First-principles data

According to RPBE ΔSCF on r2SCAN+rVV10 geometries, a surface Co atom (bonded to 9 Co, and to O of the adsorbate; 0.1 Å above the adsorbate-free surface's top heavy atom; one of 2 alike) beside the adsorbed product of the step OH* → O* + H* (earlier: OH is adsorbed alone) on bare Co(0001) (coverage 1.19 per nm²) (remark: its calibration, in a metal, may not carry over; the product may have lower forms; about the mean of a spin-split line) has a core-level Co 2p3/2 binding energy (from the Fermi level, calibrated to one measured line) of 778.32 eV.